Formula & Space group & Functional & Result \\
\hline
Ni$_{3}$Pt$_{2}$Al$_{4}$ & C2/m & r2SCAN & elastic modulus c$_{44}$ 75.0 GPa; elastic modulus c$_{55}$ 63.6 GPa; elastic modulus c$_{66}$ 110 GPa; elastic modulus c$_{15}$ 46.8 GPa; elastic modulus c$_{25}$ -23.0 GPa; elastic modulus c$_{35}$ -16.8 GPa \\
IrPdGe$_{2}$ & Pmn2$_{1}$ & r2SCAN & real part of the relative permittivity at 633 nm 7.7; Im(ε) at 633 nm 20 \\